Computed values

## Ba4P2S (Fd-3m)
r²SCAN-L results
volume: 41.8 Å3/atom

## Y3CuO (P4/mbm)
LDA results
DOS near EF (about ±0.2 eV): 0.746 states/eV per atom
Voigt–Reuss–Hill shear modulus: 50.02 GPa
polycrystalline Young's modulus (Hill): 127.9 GPa
elastic tensor component C11: 164.0 GPa
elastic tensor component C12: 66.08 GPa
elastic tensor component C13: 57.75 GPa